Calculated properties

Compound & Space group & Functional & Calculated widest gap near the Fermi level [eV] & Calculated gap between filled and empty levels [eV] \\
\hline
InGa$_6$P$_7$ & R3m & r2SCAN-L & 1.416 & 1.416 \\